Computed values

1. C3NZr4 (Pm-3m), at the lattice parameters of Ti4C3N: PET-MAD-S 1.6 (machine-learned potential) isotropic shear modulus μ (Hill approximation) 283.5 GPa, Hill Young's modulus EH 726.0 GPa, elastic modulus C11 1238 GPa, elastic modulus C12 208.2 GPa, elastic modulus C44 185.8 GPa
2. CSi7 (I-42m): DFT-PBEsol isotropic shear modulus μ (Hill approximation) 74.35 GPa, Hill Young's modulus EH 183.2 GPa, elastic modulus C11 186.4 GPa, elastic modulus C12 77.14 GPa, elastic modulus C13 77.73 GPa
3. GeHfNbO8Si (I-4m2): MACE-MPA-0 (machine-learned potential) isotropic shear modulus μ (Hill approximation) 82.74 GPa, Hill Young's modulus EH 218.8 GPa, elastic modulus C11 365.9 GPa, elastic modulus C12 82.80 GPa, elastic modulus C13 141.5 GPa, elastic modulus C33 391.6 GPa
4. Al2Bi3Ga (P3m1): DFT-PBEsol isotropic shear modulus μ (Hill approximation) 21.90 GPa, Hill Young's modulus EH 56.13 GPa, elastic modulus C11 76.19 GPa, elastic modulus C12 27.94 GPa, elastic modulus C13 24.40 GPa, elastic modulus C33 80.18 GPa